First-principles data

When tetragonal (P42/nmc) Hf0.5Zr0.5O2 co-doped with La on 6.25% and Ti on 3.12% of the cation sites, with compensating vacancies on 1.56% of the O sites (unstressed, disorder represented by a single Zr15Hf14La2TiO63 quasirandom cell) is calculated with hybrid DFT (HSE06) (remark: not checked against measurements; the tetragonal cell is distorted, and is tetragonal only on average), the computed energy gap (counting any defect levels) is 5.36 eV.

We ran DFT-PBEsol on Zn and Zr co-doped wurtzite GaN (8.33% and 8.33% of cation sites, respectively) ((0001) thin film under 0% biaxial strain, one quasirandom Ga40Zn4Zr4N48 supercell) (remark: the same calculation in HSE06 missed its lab check) and found that its computed energy gap (counting any defect levels) is 1.61 eV.

When a 2 QL α-In2Se3 film (AcBbA BcCaB from bottom to top, four-coordinate sides face to face) (in-plane lattice strained -1% along both axes, site letters run upward, cations lowercase and anions uppercase) is calculated with HSE06 on r2SCAN+rVV10 geometries (remark: not checked against measurements; a layer's own planes slip at some shifts, so it may keep its form only by symmetry), the computed energy gap is 1.31 eV.

We ran r2SCAN+rVV10 on antipolar orthorhombic (Pbca) HfO2 with V on 6.25% of the cation sites and N on 3.12% of the anion sites (stress-free, one quasi-random Hf30V2O62N2 cell) (remark: not checked against measurements) and found that its computed energy gap (counting any defect levels) is 2.53 eV.

When tetragonal (P42/nmc) Hf0.5Zr0.5O2 co-doped with La on 12.5% and Ce on 6.25% of the cation sites, with compensating vacancies on 3.12% of the O sites (unstressed, disorder represented by a single Hf13Zr13La4Ce2O62 quasirandom cell) is calculated with hybrid DFT (HSE06) (remark: not checked against measurements; the tetragonal cell is distorted, and is tetragonal only on average), the computed energy gap (counting any defect levels) is 3.73 eV.

When polar orthorhombic (Pca21) HfO2 with Ti on 6.25% of the cation sites (clamped to the polar phase's (001) plane at -3% biaxial strain, in its own lowest orientation, one quasi-random Hf30Ti2O64 cell) is calculated with DFT-PBEsol (remark: not checked against measurements), the computed energy gap (counting any defect levels) is 3.00 eV.

When perovskite SrTiO3 with 1 Nb for Ti and 1 N for O in 4 formula units (lowest arrangement found, stress-free, space group P4) is calculated with HSE06 on r2SCAN+rVV10 geometries (remark: not checked against measurements), the computed energy gap is 3.11 eV.

When halite-type AlN with gadolinium replacing 8.33% of the host cations (unstressed, disorder represented by a single Al44Gd4N48 quasirandom cell) is calculated with r2SCAN+rVV10 (remark: the same calculation in HSE06 missed its lab check; 4f levels left out), the computed energy gap (counting any defect levels) is 3.11 eV.

When monoclinic (P21/c) Hf0.5Zr0.5O2 with Sr on 3.12% of the cation sites and compensating vacancies on 1.56% of the O sites (stress-free, one quasi-random Zr16Hf15SrO63 cell) is calculated with HSE06 on r2SCAN+rVV10 geometries (remark: not checked against measurements), the computed energy gap (counting any defect levels) is 5.33 eV.

When polar orthorhombic (Pca21) ZrO2 with Gd on 18.8% of the cation sites and compensating vacancies on 4.69% of the O sites (unstressed, disorder represented by a single Zr26Gd6O61 quasirandom cell) is calculated with DFT-PBEsol (remark: not checked against measurements; the polar phase is strongly distorted; a more distorted form of the stress-free polar phase is lower; 4f levels left out), the computed energy gap (counting any defect levels) is 3.48 eV.

When tetragonal P42/nmc ZrO2 with Ti substituting 12.5% of the cations (epitaxial constraint: polar phase (111), biaxial strain -2%, orientation of lowest energy for this phase, 1 SQS, Zr28Ti4O64) is calculated with DFT-PBEsol (remark: not checked against measurements; the tetragonal cell is distorted, and is tetragonal only on average), the computed energy gap (counting any defect levels) is 3.11 eV.

When Hf-substituted rutile TiO2 (1 Hf_Ti per 8-f.u. cell) (coherently strained (001) film, biaxial ε∥ = +2%, C2 symmetry) is calculated with DD-PBE0 on r2SCAN+rVV10 geometries (remark: not checked against measurements), the computed energy gap is 3.37 eV.

When Y-substituted AlN in the layered hexagonal phase, kept flat, with Y at 16.7% cation-site occupancy (epitaxially strained to the (0001) plane of the wurtzite phase at +2% biaxial strain, single Al40Y8N48 SQS) is calculated with DFT (r2SCAN) (remark: the same calculation in HSE06 missed its lab check), the computed energy gap (counting any defect levels) is 2.52 eV.

We ran HSE06 on r2SCAN+rVV10 geometries on orthorhombic (oIII, Pca2_1) Hf0.5Zr0.5O2 with 3.12% of its oxygen sites left vacant without charge compensation ((111) thin film under 0% biaxial strain, one quasirandom Hf16Zr16O62 supercell) (remark: not checked against measurements) and found that its computed energy gap (counting any defect levels) is 2.36 eV.

When Y-substituted GaN in the layered hexagonal phase, kept flat, with Y at 4.17% cation-site occupancy (unstressed, disorder represented by a single Ga46Y2N48 quasirandom cell) is calculated with HSE06 on r2SCAN+rVV10 geometries (remark: this method missed its lab check), the computed energy gap (counting any defect levels) is 2.65 eV.

We ran HSE06 on r2SCAN+rVV10 geometries on antipolar orthorhombic Pbca HfO2 with cation fractions of 6.25% lanthanum and 6.25% niobium (unstressed, disorder represented by a single Hf28La2Nb2O64 quasirandom cell) (remark: not checked against measurements) and found that its computed energy gap (counting any defect levels) is 4.54 eV.